Calculated properties

gas-phase reaction [Hf(SMe)4]2 → 2 Hf(SMe)4 by a collision-limit estimate on ωB97M(2)//PBE0-D3(BJ) (remark: not checked against measurements) -> log10(k∞,max/s⁻¹) at 200 °C 0.1, log10(k∞,max/s⁻¹) at 300 °C 3.6, log10(k∞,max/s⁻¹) at 400 °C 6.0
gas-phase reaction PbEt → Pb + Et by a collision-limit estimate on CCSD(T)//PBE0-D3(BJ) (remark: not checked against measurements; spin-orbit coupling is treated only roughly) -> log10(k∞,max/s⁻¹) at 200 °C 2.2, log10(k∞,max/s⁻¹) at 300 °C 4.6, log10(k∞,max/s⁻¹) at 400 °C 6.2
the gas-phase reaction SeCl2 → SeCl + Cl by a collision-limit estimate on PBE0-D3(BJ) (remark: not checked against measurements) -> log10(k∞,max/s⁻¹) at 200 °C -11.4, log10(k∞,max/s⁻¹) at 300 °C -6.7, log10(k∞,max/s⁻¹) at 400 °C -3.3
gas-phase reaction SiBr4 → SiBr3 + Br by a collision-limit estimate on PBE0-D3(BJ) (remark: not checked against measurements) -> log10(k∞,max/s⁻¹) at 200 °C -21.4, log10(k∞,max/s⁻¹) at 300 °C -14.6, log10(k∞,max/s⁻¹) at 400 °C -9.8
gas-phase reaction ZnH(SiH3) → Zn(SiH3) + H by a collision-limit estimate on r2SCAN-D4//PBE0-D3(BJ) (remark: not checked against measurements) -> log10(k∞,max/s⁻¹) at 200 °C -17.6, log10(k∞,max/s⁻¹) at 300 °C -11.6, log10(k∞,max/s⁻¹) at 400 °C -7.4
the gas-phase reaction InFCl2 → InCl2 + F by a collision-limit estimate on ωB97M-V//PBE0-D3(BJ) (remark: not checked against measurements) -> log10(k∞,max/s⁻¹) at 200 °C -31.4, log10(k∞,max/s⁻¹) at 300 °C -23.0, log10(k∞,max/s⁻¹) at 400 °C -17.1
gas-phase reaction InCl2(NHEt) → InCl2 + NHEt by a collision-limit estimate on ωB97M(2)//PBE0-D3(BJ) (remark: not checked against measurements) -> log10(k∞,max/s⁻¹) at 200 °C -10.4, log10(k∞,max/s⁻¹) at 300 °C -5.2, log10(k∞,max/s⁻¹) at 400 °C -1.6
gas-phase reaction Rh(allyl)(cod) → Rh(cod) + allyl, cod: 1,5-cyclooctadiene by a collision-limit estimate on PBE0-D3(BJ) (remark: not checked against measurements) -> log10(k∞,max/s⁻¹) at 200 °C -13.3, log10(k∞,max/s⁻¹) at 300 °C -7.5, log10(k∞,max/s⁻¹) at 400 °C -3.4